Calculated properties

We ran PBE0-D3(BJ)/SMD//B3LYP-D4 with 12 explicit outer waters on the aqueous equilibrium [Hf(OH)2(H2O)6]²⁺ + Cl⁻ + H⁺ ⇌ [HfCl(OH)(H2O)6]²⁺ + H2O (remark: not checked against measurements, and ωB97M-V/SMD's mean absolute error on binding constants is 1.8 log units) and found that its log10 of the equilibrium constant at 25 °C is -2.2.
We ran PBEsol on Re2Al (space group I4/mmm) (remark: not checked against measurements) and found that its Schottky defect formation energy per formula unit (defects far apart) is 8.44 eV, its antisite pair formation energy (defects far apart) is 2.82 eV, its Re Frenkel pair formation energy (defects far apart) is 10.93 eV and its Al Frenkel pair formation energy (defects far apart) is 10.39 eV.
When interstitial hydrogen in amorphous indium gallium zinc oxide (In:Ga:Zn = 1:2:1) (mean of O bonded to 2 In and 2 Ga) is calculated with r²SCAN (remark: a learned potential made the glass; not checked against measurements), the energy relative to the average O site (charge +1) is 0.24 eV.
We ran HISS on the •Si≡Si3 defect near the Si₂N₂O/Si(001) interface (1.0 Å into the Si from interface 2, total charge 0, reaction: Si• + H2 → Si-H + H) (remark: one path at one site in one model; the released atom ends up bonded, not free; an end point may not be fully relaxed; the path dips below its end; the same calculation in HSE06 missed its lab check) and found that its reverse barrier is 0.91 eV and its reaction energy (final less initial state) is -0.02 eV.
We ran r²SCAN on Mg on Zn's site next to interstitial H in wurtzite ZnO (space group P63mc) (charge +1, Cs symmetry, local vibrational mode: the 5th highest of 7 found about its light atoms, in a phonon gap) (remark: its lab check passed, but had no case like this) and found that its harmonic wavenumber is 343 cm-1, its harmonic wavenumber (²⁶Mg in place of ²⁴Mg at the defect's Mg) is 342 cm-1 and its harmonic wavenumber (¹⁸O in place of ¹⁶O at an O 0.97 Å from the defect's H) is 333 cm-1.
When vacancy-mediated cobalt diffusion in cubic scandium trialuminide (space group Pm3̄m) (substitutional on the Al site, paired with V_Al) is calculated with PBEsol on r2SCAN geometries (remark: the same calculation in r2SCAN missed its lab check), the activation energy of diffusion at a fixed vacancy concentration is 1.58 eV.
When F trapped at a vacancy in Ta (space group Im-3m) (F next to 5 Ta) is calculated with r²SCAN, the shortest F-Ta distance is 2.23 Å and the distance of F from the nearest ideal Ta site (a vacated one) is 1.31 Å.
We ran rev-vdW-DF2 on the Ru(0001) surface reaction step RuCl(CO)₃(s) + AlH₃Cl(s) → RuHCl(CO)₃(s) + AlH₂Cl(s), with (s) denoting an adsorbed surface species (remark: this method puts whole depositions too far uphill; a ligand is bound by another atom than usual) and found that its reaction energy (each species adsorbed separately) is 0.57 eV.
When the reaction CH2NCH2* → CH2N* + CH2* on Hf/N-terminated HfN(100) is calculated with harmonic transition-state theory on RPBE//rev-vdW-DF2 (remark: the program warned about an electronic state), the log10 of the forward rate constant in s⁻¹ (200 °C) is 2.1, the log10 of the forward rate constant in s⁻¹ (300 °C) is 4.0, the log10 of the forward rate constant in s⁻¹ (400 °C) is 5.3 and the log10 of the backward rate constant in s⁻¹ (300 °C, per site at unit coverages) is 2.3.
We ran HSE06 on r2SCAN geometries on decohesion at a (101̄0) layer of beryllium atoms substituting for aluminum in hexagonal aluminum nitride (space group P6₃mc) (wurtzite phase, Be areal density 1.62 nm⁻², i.e. 1 per 4 in-plane primitive cells, no net charge, cleavage between atomic layers separated by 1.79 Å, mixed Al/N termination on each side) (remark: not checked against measurements; may depend on the slab's thickness) and found that its change in the relaxed work of separation per Be atom (its segregation energy from the crystal to the new surface, negative if it embrittles) is -2.07 eV, its relative change in the relaxed work of separation (from the pure crystal's) is -11.5 % and its relaxed work of separation (both faces together) is 4.13 J/m².
When C_Ga in α-gallium oxide (q = +1, C relaxed off-site, no electron–phonon scattering, defect density 1e20 cm⁻³, isotropic average) is calculated with r2SCAN + T-matrix and Boltzmann transport (remark: this method missed its lab check on dopants that give free carriers), the lattice thermal conductivity at 300 K (with only the defect's mass change) is 15.8 W/(m K).
When the gas-phase reaction SiF3(NHiPr) → SiHF3 + HN=CMe2 is calculated with ωB97M(2)//PBE0-D3(BJ) (remark: not checked against measurements), the activation enthalpy at 298 K (one step) is 291.3 kJ/mol.